When C₇H₃F₂As [P2₁/m, no. 11] (4 GPa) is calculated with TASK, the electron band mass is 2.13 m0. When CaOF [C2/m, no. 12] (+3.6% biaxial strain parallel to (001), zero out-of-plane strain) is calculated with DFT (PBEsol), the electron band mass is 1.17 m0. We ran DFT (PBEsol) on FrCsAu₆Se₄ [C2/m, no. 12] (ε_biax = +2.4% in the (010) plane) (remark: doubtful) and found that its electron band mass is 0.33 m0. We ran DFT (PBEsol) on SrPb₂Te₃ [P3̄m1, no. 164] and found that its electron band mass is 0.16 m0. When In₄AlP₄As [R3m, no. 160] (+2% biaxial strain parallel to (112̄0), zero out-of-plane strain) is calculated with DFT (r2SCAN), the electron band mass is 0.07 m0. When Mg4S2SeTe [I-42m] is calculated with DFT (r2SCAN), the electron band mass is 0.29 m0. When C₂₄H₁₅NF₆O₈S₈ [P1̄, no. 2] is calculated with DFT (LDA) (remark: doubtful: the gap is so narrow that the bands may be inverted), the electron band mass is 2.97 m0. We ran rVV10 on C10H10Au2Cl2N2Se2 [P-1] (remark: doubtful) and found that its electron band mass is 4.74 m0. We ran DFT (LDA) on CsCl-type strontium telluride [Pm3̄m, no. 221] (2 GPa) (remark: doubtful: the gap is so narrow that the bands may be inverted) and found that its electron band mass is 0.35 m0. We ran r2SCAN+D4+SOC on C₂As₂O₆S₂ [C2/c, no. 15] (6 GPa) (remark: doubtful) and found that its electron band mass is 2.48 m0. We ran DFT (PBEsol) on ilmenite nickel(II) titanate [R3̄, no. 148] (8 GPa) (remark: doubtful) and found that its electron band mass is 1.99 m0. When Ba₂Zn₂Se₃S [C2/m, no. 12] is calculated with DFT (PBEsol), the electron band mass is 0.31 m0. We ran PBEsol+D3 on C2H9N4Te4P [Cc] (at 2.5 GPa) and found that its electron band mass is 1.16 m0. When BeO [P42/mnm] (+1% biaxial strain in the (100) plane) is calculated with SCAN, the electron band mass is 0.57 m0. We ran SCAN on HgGeTeO₆ [P312, no. 149] and found that its electron band mass is 0.21 m0. We ran hybrid DFT (HSE06) on polar orthorhombic zirconium dioxide (strained +3% in shear between [010] and [100]) and found that its electron band mass is 1.79 m0. We ran DFT (PBEsol) on Mg₂ZnHgTe₄ [Aem2, no. 39] and found that its electron band mass is 0.11 m0. We ran r2SCAN+D3(BJ) on C₆H₆N₂O₂Te [P1̄, no. 2] (+2% biaxial strain parallel to (001), zero out-of-plane strain) and found that its electron band mass is 2.10 m0. We ran r2SCAN+rVV10 on CdPb4Se3Te2 [Cm] and found that its electron band mass is 0.17 m0. We ran DFT (PBEsol) on BaCaHf₂O₆ [Amm2, no. 38] and found that its electron band mass is 0.68 m0. We ran DFT (r2SCAN) on Ca4SnTe5 [I4/mmm] (at 3 GPa) and found that its electron band mass is 0.14 m0. When C₂₀H₁₂F₂N₄O₄ [C2/c, no. 15] is calculated with HSE06+D3(BJ) (remark: doubtful), the electron band mass is 7.93 m0. We ran DFT (LDA) on TlInB₂O₆ [R3̄, no. 148] (ε_biax = -2% in the (112̄0) plane) and found that its electron band mass is 0.48 m0. We ran SCAN on MgLa₂SnO₆ [R3̄, no. 148] and found that its electron band mass is 0.82 m0. When CaIn₂SnO₆ [R3̄, no. 148] is calculated with DFT (r2SCAN), the electron band mass is 0.33 m0. We ran HSE06+D3(BJ) on C₂₀H₈N₂S₄ [P2₁, no. 4] (1.5 GPa) and found that its electron band mass is 7.16 m0. We ran DFT (PBEsol) on CaLiSeF [P4/nmm, no. 129] and found that its electron band mass is 0.42 m0. We ran rVV10 on C3H3BrN2S3 [P21/m] and found that its electron band mass is 3.61 m0. When C2H7N3O2 [P-1] (at 4 GPa) is calculated with rVV10, the electron band mass is 2.92 m0. We ran rev-vdW-DF2 on sulfur [Cmcm, no. 63] and found that its electron band mass is 0.28 m0. We ran hybrid DFT (HSE06) on MgLa₂HfO₆ [R3̄, no. 148] (remark: doubtful) and found that its electron band mass is 1.51 m0. We ran r2SCAN+D3(BJ) on KNaZnCdSbP [P3m1, no. 156] and found that its electron band mass is 0.09 m0.